HSE12s predicts that the (10-10) surface of Pd6InBi2 [P-62m] (19.5 Å film) has an E_vac − E_F of 4.38 eV.
r²SCAN+rVV10 predicts that Al on the Ni site (next to 1 Co, 1 Ge, 7 Ni and 4 Si) in CoGe2Ni7Si2 [Pm] (1 out of 14) has a N(E) within ~0.4 eV of E_F of 0.445 states/eV per atom.
DFT-r2SCAN gives Mg2Pb2S3Se [Pm] an a-axis length of 6.876 Å, a unit-cell parameter b of 3.969 Å and a c-axis lattice parameter of 7.060 Å.
MS-PBEl gives Rh2Sn2Sr(101) surface [I4/mmm] (film thickness 12.3 Å) (remark: doubtful: it includes the strain energy of another functional's geometry) a surface energy γ of 1.17 J/m2.
DFT-HSE06 gives InNb5(110) surface [P4/mmm] (film thickness 9.6 Å) an E_vac − E_F of 4.64 eV.
DFT-HSE06 gives neutral P on the Ga site (site 4 of 5) in AlGa5NP5 [Pm] (24-atom supercell) (remark: doubtful: the step to a band edge, which was taken from another method's bands, may not hold here) a calculated HOMO-LUMO energy gap ΔE_HL of 0.445 eV.
SevenNet-0 (machine-learned potential) predicts that S on the O site (4-fold site) in O8SiZr3 [I-42m] (1 out of 32) has a substitution energy E_sub of 4.17 eV.
DFT-PBEsol gives Si on the Ga site (12-fold site) in Ga12PtY4 [Im-3m] (1 out of 24) (remark: doubtful) a substitution energy E_sub of 0.35 eV.
DFT-HSE06 predicts that americium oxychloride(100) surface [P4/nmm] (film thickness 7.9 Å) (remark: doubtful) has a calculated band gap of 2.48 eV.
DFT-PBEsol predicts that SeZr3 [I-4] has an E_form of -0.78 eV per atom.
AM05 gives a neutral missing Hf atom (site 4 of 4) in ordered Hf0.875Ti0.125C [P4/mmm] (32-atom supercell) a N(E) within ~0.4 eV of E_F of 0.244 states/eV per atom.
DFT-PBEsol gives a neutral Si vacancy (site 2 of 7) in Sn4GeSi7 [Cm] (36-atom cell, from the pure elements) (remark: doubtful: it relaxed to a cell whose proportions differ from the given one's by over 8%) an E_form of 1.05 eV.